DFT results

Compound	Case	Theory	Remark	Result
reaction CN* → C* + N* on Al-terminated D023-ZrAl3(110)	-	r2SCAN+rVV10//rev-vdW-DF2	not checked against measurements	ΔE of reaction with adsorbates at infinite separation -0.56 eV
aqueous-phase Si–O bond cleavage by H2O, aided by H3PO4, in the SiO_xN_y model cluster SiF3-OSi(NH2)3	3 extra explicit H2O, [etchant] = 1 M, associative pathway	ωB97M-V/C-PCM//B3LYP-D4	this method missed its lab check; another of the molecules may react from a side branch more easily	ΔG‡(25 °C, largest rise from reactants or any earlier minimum, incl. off-path) 43.3 kJ/mol; log10(k_Eyring/s⁻¹) per bond at 25 °C with 1 mol/L etchant 5.2
Al_2/C54-TiSi2(001) (bare)	putative global minimum, unreacted with the surface	r2SCAN+rVV10	this method missed its lab check; rests on an intact structure that is metastable against reacting with the surface; the thin slab distorts; the surface is metastable, as it has a lower form	energy per atom to break the cluster up completely into isolated adatoms on the surface 0.32 eV; adatom detachment energy (one atom, final state an isolated adatom) 0.64 eV
the gas-phase dissociative electron attachment e⁻ + V(NHMe)4 → V(NHMe)3⁻ + NHMe	-	r2SCAN-D4//ωB97X-D3(BJ)	not checked against measurements	0 K thermochemical threshold energy 2.99 eV
pristine (111) facet of Al	ordered monolayer of the phosphonic acid C11H25O4P (R-PO(OH)2 → RPO3H* + ½ H2, R = 11-hydroxyundecyl), molecules packed at 4.84 per nm², 1 to a cell	BEEF-vdW on rev-vdW-DF2 geometries	not checked against measurements	work function of the unfunctionalized surface 4.32 eV
structurally rearranged, initially clean (001) face of monoclinic HfO2 that has adsorbed 11.4 HBr molecules per square nanometer	reaction HBr(g) → HBr(surface, split or whole), 1.05 nm² supercell	HSE06//r2SCAN+rVV10	not checked against measurements; a rebuilt layer, which a real surface needn't reach	mean differential reaction energy over the range from zero to this coverage -0.98 eV; mean energy change of the reaction on going from 8.5 nm⁻² to this coverage -0.32 eV
interstitial H near the interface of SiO2 on Si(110)	0.3 Å into the Si from interface 1, bonded to 1 Si at charge +1, bonded to 1 Si at charge -1	HSE06	one site in one model	net spin magnetic moment in charge state -1 0.00 μ_B; d_min of the H atom (bond to Si, q = -1) 1.550 Å; Q(H) from IAO analysis, charge state -1 -0.22 e
short-circuited TaC(111)/HfO2(001)/TaC(111) capacitor with a polar Pca2_1 film and Ta-terminated electrodes	8 cation monolayers, rocksalt TaC epitaxially strained to the ferroelectric, atomically sharp interfaces, monodomain, P referenced to the Fm-3m fluorite phase	PBEsol on r2SCAN+rVV10 geometries	the same calculation in r2SCAN+rVV10 missed its lab check; includes any change in the interface's bonding	n-type SBH difference between polarization states (away from minus toward the electrode) -0.77 eV